{"compound": "PtCo2Cr", "space_group": "#123", "method": "r2SCAN + spin-orbit coupling", "orbital magnetic moment of cobalt with spins along the a axis [μ_B]": 0.070}
{"compound": "IrBa3O6", "space_group": "#225", "method": "r2SCAN + spin-orbit coupling", "iridium orbital moment m_orb for S ∥ c [μ_B]": -0.019, "oxygen orbital moment m_orb for S ∥ c [μ_B]": 0.011, "Ir orbital magnetic moment (spin quantization axis along [110]) [μ_B]": -0.020, "O orbital magnetic moment (spin quantization axis along [110]) [μ_B]": 0.011}
{"compound": "Fe3Mo2Si", "space_group": "#194", "method": "r2SCAN + spin-orbit coupling", "orbital magnetic moment of iron with spins along the a axis [μ_B]": 0.063, "orbital magnetic moment of silicon with spins along the a axis [μ_B]": -0.002}
{"compound": "AuPd9Mn2", "space_group": "#123", "method": "r2SCAN + spin-orbit coupling", "manganese orbital moment m_orb for S ∥ c [μ_B]": 0.013, "orbital magnetic moment of manganese with spins along the a axis [μ_B]": 0.013}
{"compound": "CrHf2Si2", "space_group": "#12", "method": "r2SCAN + spin-orbit coupling", "orbital moment per Cr atom for M ∥ [0.87 0 1] [μ_B]": -0.036}
{"compound": "CrK3Rb3I8", "space_group": "#12", "method": "r2SCAN + spin-orbit coupling", "orbital moment per Cr atom for M ∥ [−0.03 0 1] [μ_B]": 0.018}
{"compound": "FeLiSi2O6", "space_group": "#15", "method": "r2SCAN + spin-orbit coupling", "orbital moment per Fe atom for M ∥ [0.04 0 1] [μ_B]": 0.014, "Fe orbital moment for magnetization along the b axis [μ_B]": 0.013}
{"compound": "Sn2Co4Mn2C", "space_group": "#139", "method": "r2SCAN + spin-orbit coupling", "manganese orbital moment m_orb for S ∥ c [μ_B]": 0.018, "carbon orbital moment m_orb for S ∥ c [μ_B]": 0.006, "orbital magnetic moment of manganese with spins along the a axis [μ_B]": 0.014}
{"compound": "AuFe2Sc5", "space_group": "#140", "method": "r2SCAN + spin-orbit coupling", "iron orbital moment m_orb for S ∥ c [μ_B]": 0.039, "gold orbital moment m_orb for S ∥ c [μ_B]": 0.019, "orbital magnetic moment of iron with spins along the a axis [μ_B]": 0.049, "orbital magnetic moment of gold with spins along the a axis [μ_B]": 0.019}
{"compound": "InGdRb2O4", "space_group": "#164", "method": "r2SCAN + spin-orbit coupling", "orbital magnetic moment of gadolinium with spins along the a axis [μ_B]": 0.016, "orbital moment per Gd atom for M ∥ [0.08 0.15 1] [μ_B]": 0.018}
{"compound": "Ta5VFe4", "space_group": "P4/mmm", "method": "r2SCAN + spin-orbit coupling", "vanadium orbital moment m_orb for S ∥ c [μ_B]": -0.111, "V orbital magnetic moment (spin quantization axis along [110]) [μ_B]": -0.088}
{"compound": "IrMoV2", "space_group": "#123", "method": "r2SCAN + spin-orbit coupling", "molybdenum orbital moment m_orb for S ∥ c [μ_B]": 0.007}
{"compound": "Ir2RhFe", "space_group": "#139", "method": "r2SCAN + spin-orbit coupling", "iron orbital moment m_orb for S ∥ c [μ_B]": 0.070, "rhodium orbital moment m_orb for S ∥ c [μ_B]": 0.025, "iridium orbital moment m_orb for S ∥ c [μ_B]": 0.003, "orbital magnetic moment of rhodium with spins along the a axis [μ_B]": 0.021}
{"compound": "ZnPt2Ni", "space_group": "#65", "method": "r2SCAN + spin-orbit coupling", "nickel orbital moment m_orb for S ∥ c [μ_B]": 0.023, "platinum orbital moment m_orb for S ∥ c [μ_B]": 0.046, "Ni orbital moment for magnetization along the b axis [μ_B]": 0.052}
{"compound": "RuLiCl2F4", "space_group": "#113", "method": "r2SCAN + spin-orbit coupling", "ruthenium orbital moment m_orb for S ∥ c [μ_B]": -0.012, "Ru orbital magnetic moment (spin quantization axis along [1 −1 0]) [μ_B]": -0.006, "Cl orbital magnetic moment (spin quantization axis along [1 −1 0]) [μ_B]": 0.010}
{"compound": "Cs2CrCl6", "space_group": "P63mc", "method": "r2SCAN + spin-orbit coupling", "chromium orbital moment m_orb for S ∥ c [μ_B]": -0.008, "orbital magnetic moment of chromium with spins along the a axis [μ_B]": -0.038}
{"compound": "MnFr2S2", "space_group": "#72", "method": "r2SCAN + spin-orbit coupling", "Mn orbital moment for magnetization along the b axis [μ_B]": 0.005, "orbital magnetic moment of manganese with spins along the a axis [μ_B]": 0.005}
{"compound": "CrSeS", "space_group": "#187", "method": "r2SCAN + spin-orbit coupling", "Se orbital magnetic moment (spin quantization axis along [120]) [μ_B]": 0.005}
{"compound": "LaNi4Pd", "space_group": "Cmmm", "method": "r2SCAN + spin-orbit coupling", "orbital magnetic moment of lanthanum with spins along the a axis [μ_B]": -0.008, "orbital magnetic moment of palladium with spins along the a axis [μ_B]": 0.010, "lanthanum orbital moment m_orb for S ∥ c [μ_B]": -0.009, "palladium orbital moment m_orb for S ∥ c [μ_B]": 0.009}
{"compound": "RhCo2", "space_group": "#12", "method": "r2SCAN + spin-orbit coupling", "orbital moment per Rh atom for M ∥ [1 0 0.73] [μ_B]": 0.065, "orbital moment per Rh atom for M ∥ [−0.13 0 1] [μ_B]": 0.061}
{"compound": "Zn4FeHf5", "space_group": "#123", "method": "r2SCAN + spin-orbit coupling", "orbital magnetic moment of iron with spins along the a axis [μ_B]": 0.030}
{"compound": "FeScGe", "space_group": "#129", "method": "r2SCAN + spin-orbit coupling", "iron orbital moment m_orb for S ∥ c [μ_B]": 0.057, "orbital magnetic moment of iron with spins along the a axis [μ_B]": 0.059}
{"compound": "GaCo2Zr2", "space_group": "#15", "method": "r2SCAN + spin-orbit coupling", "Zr orbital magnetic moment (spin quantization axis along [3 0 −1]) [μ_B]": -0.005, "Co orbital magnetic moment (spin quantization axis along [3 0 −1]) [μ_B]": 0.048}
{"compound": "GaMnCr2", "space_group": "#44", "method": "r2SCAN + spin-orbit coupling", "orbital magnetic moment of manganese with spins along the a axis [μ_B]": 0.010, "Mn orbital moment for magnetization along the b axis [μ_B]": 0.010}
{"compound": "GdScCCl2", "space_group": "P3m1", "method": "r2SCAN + spin-orbit coupling", "gadolinium orbital moment m_orb for S ∥ c [μ_B]": 0.010, "orbital magnetic moment of gadolinium with spins along the a axis [μ_B]": 0.011}
{"compound": "CuRh2Ni9", "space_group": "#123", "method": "r2SCAN + spin-orbit coupling", "rhodium orbital moment m_orb for S ∥ c [μ_B]": 0.070, "copper orbital moment m_orb for S ∥ c [μ_B]": 0.001, "orbital magnetic moment of rhodium with spins along the a axis [μ_B]": 0.076, "orbital magnetic moment of copper with spins along the a axis [μ_B]": 0.002}
{"compound": "Al2Ir2MnCrTi2", "space_group": "#115", "method": "r2SCAN + spin-orbit coupling", "Cr orbital moment for magnetization along the b axis [μ_B]": 0.035, "titanium orbital moment m_orb for S ∥ c [μ_B]": 0.008, "chromium orbital moment m_orb for S ∥ c [μ_B]": 0.038}
{"compound": "CoFe5Ti6", "space_group": "#65", "method": "r2SCAN + spin-orbit coupling", "cobalt orbital moment m_orb for S ∥ c [μ_B]": 0.040, "Co orbital moment for magnetization along the b axis [μ_B]": 0.040}
{"compound": "Cr2MnTe6", "space_group": "#12", "method": "r2SCAN + spin-orbit coupling", "orbital moment per Mn atom for M ∥ [0.44 0 1] [μ_B]": 0.058, "orbital moment per Cr atom for M ∥ [0.44 0 1] [μ_B]": 0.014, "Cr orbital moment for magnetization along the b axis [μ_B]": 0.010}
{"compound": "V2MnCoIr2Al2", "space_group": "P-4m2", "method": "r2SCAN + spin-orbit coupling", "vanadium orbital moment m_orb for S ∥ c [μ_B]": -0.002, "manganese orbital moment m_orb for S ∥ c [μ_B]": 0.031, "cobalt orbital moment m_orb for S ∥ c [μ_B]": 0.024, "orbital magnetic moment of vanadium with spins along the a axis [μ_B]": 0.009, "orbital magnetic moment of manganese with spins along the a axis [μ_B]": 0.015, "orbital magnetic moment of cobalt with spins along the a axis [μ_B]": 0.028}
{"compound": "ZrFeAl5", "space_group": "P4/mmm", "method": "r2SCAN + spin-orbit coupling", "iron orbital moment m_orb for S ∥ c [μ_B]": 0.037, "orbital magnetic moment of iron with spins along the a axis [μ_B]": 0.047}
{"compound": "MnLaCsS3", "space_group": "#63", "method": "r2SCAN + spin-orbit coupling", "manganese orbital moment m_orb for S ∥ c [μ_B]": 0.004, "orbital moment per Mn atom for M ∥ [0.17 1 0] [μ_B]": 0.008}